Simulation summary

At the r2SCAN level, oxygen interstitial near the heterointerface of an amorphous HfO2 film on amorphous Al2O3 (4.9 Å into the amorphous Al2O3 from interface 1, bonded to 2 Al + 1 O at charge 0, bonded to 3 Al at charge -2) (remark: one site in one model; a metastable level in HSE06; the defect moves or rebonds away from this site; not converged with the cell's size; its depth differs with its charge; the same calculation in HSE06 missed its lab check) shows an E(0/-1) − E_V, with E_V of amorphous HfO2 of 1.42 eV and an E(-1/-2) − E_V, with E_V of amorphous HfO2 of 1.17 eV. At the r2SCAN level, an O vacancy with Mg in place of Hf beside it near the interface of amorphous HfO2 on amorphous SiO2 (0.3 Å into the amorphous HfO2 from interface 1) (remark: one site in one model; a metastable level in HSE06; the same calculation in HSE06 missed its lab check) shows an E(-1/-2) − E_V, with E_V of amorphous HfO2 of 2.87 eV.